r2SCAN+rVV10 predicts that WV3S2Se6 (space group #156) has a density of 6.078 g/cm³, a mean distance to the nearest neighbour of 2.459 Å, a lattice constant a of 3.289 Å, a lattice constant c of 25.50 Å and a mean distance from the V site to its 6 nearest neighbours of 2.450 Å.
PBEsol gives Fe5GaIn2 (space group #123) a density of 8.823 g/cm³, a mean distance to the nearest neighbour of 2.539 Å, a lattice constant a of 6.208 Å, a lattice constant c of 5.650 Å and a mean distance from the In site to its 8 nearest neighbours of 2.660 Å.
r²SCAN gives ScPt5In2 (space group #139) a density of 15.51 g/cm³, a mean distance to the nearest neighbour of 2.814 Å, a lattice constant a of 4.136 Å, a lattice constant c of 15.65 Å and a mean distance from the Pt site to its 12 nearest neighbours of 2.873 Å.
PBEsol gives HfTiRu3 (space group P4mm) a density of 11.63 g/cm³, a mean distance to the nearest neighbour of 2.624 Å, a lattice constant a of 3.114 Å, a lattice constant c of 15.60 Å and a mean distance from the Ru site to its first shell of neighbours of 2.783 Å.
r²SCAN gives Cd3Y3AgCuZn (space group #174) a density of 7.090 g/cm³, a mean distance to the nearest neighbour of 2.865 Å, a lattice constant a of 7.557 Å, a lattice constant c of 3.982 Å and a mean distance from the Cd site to its 12 nearest neighbours of 3.137 Å.
PBEsol gives Ru3Ag2NiAl2 (space group #123) a density of 9.495 g/cm³, a mean distance to the nearest neighbour of 2.606 Å, a lattice constant a of 2.768 Å, a lattice constant c of 14.42 Å and a mean distance from the Ag site to its 12 nearest neighbours of 2.800 Å.
r²SCAN predicts that SrTaH7 (space group #11) has a density of 5.139 g/cm³, a mean distance to the nearest neighbour of 1.880 Å, a lattice constant a of 3.781 Å, a lattice constant b of 6.887 Å, a lattice constant c of 6.872 Å and a β of the conventional cell of 95.60 °.
r²SCAN gives Sc4PtCdAlGa (space group R3m) a density of 6.228 g/cm³, a mean distance to the nearest neighbour of 2.813 Å, a lattice constant a of 4.783 Å, a lattice constant c of 23.58 Å and a mean distance from the Cd site to its 14 nearest neighbours of 3.144 Å.
r²SCAN predicts that SrLa2Al2Ge4 (space group #2) (C2/m ordering) has a density of 5.497 g/cm³ and a mean distance to the nearest neighbour of 2.744 Å.
r2SCAN+rVV10 gives Al3SbSeS2 (space group #8) a density of 3.758 g/cm³, a mean distance to the nearest neighbour of 2.356 Å, a lattice constant a of 6.524 Å, a lattice constant b of 10.35 Å, a lattice constant c of 5.494 Å and a β of the conventional cell of 124.5 °.
r²SCAN predicts that KNaLiAg3P2 (space group #160) has a density of 4.248 g/cm³, a mean distance to the nearest neighbour of 2.646 Å, a lattice constant a of 5.638 Å, a lattice constant c of 19.36 Å and a mean distance from the Ag site to its 2 nearest neighbours of 2.452 Å.
r²SCAN gives TiMoN2 (space group #166) a density of 7.286 g/cm³, a mean distance to the nearest neighbour of 2.115 Å, a lattice constant a of 2.997 Å, a lattice constant c of 15.10 Å and a mean distance from the Mo site to its 6 nearest neighbours of 2.191 Å.
r²SCAN predicts that NbRh3B (space group #221) has a density of 10.12 g/cm³, a mean distance to the nearest neighbour of 2.206 Å, a lattice constant a of 4.075 Å and a mean distance from the Nb site to its 12 nearest neighbours of 2.881 Å.
In the lab, unstrained GaSb (F-43m) shows a density of 5.61 g/cm³ (300 K). r²SCAN predicts that cubic GaSb (ε_biax = -1.6% in the (001) plane) has a density of 5.619 g/cm³, a mean distance to the nearest neighbour of 2.639 Å, a shortest distance from Ga to its first shell of neighbours of 2.639 Å, a longest distance from Ga to its first shell of neighbours of 2.639 Å and a strain normal to the (001) plane of 1.347 %.
As measured, Cu3SbSe4 (sphalerite) has a density of 6 g/cm³ (experimental). r²SCAN gives Cu3SbSe4 (space group #7) a density of 5.707 g/cm³, a mean distance to the nearest neighbour of 2.408 Å, a lattice constant a of 6.937 Å, a lattice constant b of 8.269 Å, a lattice constant c of 6.786 Å and a β of the conventional cell of 110.1 °.
Experimentally, unstrained CS2 (Cmce) has a density of 1.554 g/cm³. HSE06+D3 predicts that CS2 (space group #205) (ε_biax = +0.8% in the (001) plane) has a density of 1.362 g/cm³, a mean distance to the nearest neighbour of 1.542 Å, a shortest distance from S to its first shell of neighbours of 1.542 Å, a longest distance from S to its first shell of neighbours of 1.542 Å and a strain normal to the (001) plane of -0.715 %.